Simulation summary

Calculations on a (001) slab of orthorhombic LaO3 (Cmcm) (10.4 Å thick film) with r2SCAN meta-GGA (remark: doubtful: the cell's symmetry or starting geometry may have kept it from a lower structure) yield a γ_surf of 0.77 J m⁻².
Calculations on a (001) slab of orthorhombic BaNCOI (Pnma) (5.9 Å thick film) with r2SCAN meta-GGA yield a γ_surf of 0.26 J m⁻².
Calculations on a (010) slab of monoclinic Ga4P3Sb (Cm) (4.0 Å thick film) with r2SCAN meta-GGA yield a γ_surf of 0.56 J m⁻².
With r2SCAN meta-GGA, we obtain for a (010) slab of orthorhombic Zr5C4N (Immm) (7.0 Å thick film) a γ_surf of 1.71 J m⁻².
With MS-B86bl, we obtain for a (100) slab of tetragonal BaIrSnGe (P4/nmm) (10.5 Å thick film) (remark: doubtful: it includes the strain energy of another functional's geometry) a γ_surf of 0.62 J m⁻².
Calculations on a (100) slab of D023 ZrAl3 (I4/mmm) (6.0 Å thick film) with PET-OMat-S (machine-learned potential) yield a γ_surf of 1.60 J m⁻².
With DFT-LDA, we obtain for a (010) slab of monoclinic LaCoC (P2_1/c) (12.5 Å thick film) (remark: doubtful: it includes the strain energy of another functional's geometry) a γ_surf of 1.60 J m⁻².
Calculations on a (110) slab of tetragonal ThNiSi (I4_1md) (7.1 Å thick film) with DFT-LDA (remark: doubtful: it includes the strain energy of another functional's geometry) yield a γ_surf of 1.76 J m⁻².